rev-vdW-DF2 gives the band of the bend of OH bonded to Si (one mode per cell) at the reacting site before the step O-H* + (O)2HfCl2* → (O)3HfCl* + HCl (earlier: HfCl4 binds at O-H and loses Cl as HCl, then the grafted group loses Cl as HCl to another O-H) on a-SiO2 (4.1 OH/nm²) (1.5 nm² per periodic cell) (remark: not checked against measurements; one small patch, and a learned potential made the glass) an IR intensity per cell with the field normal to the surface of 21 km/mol.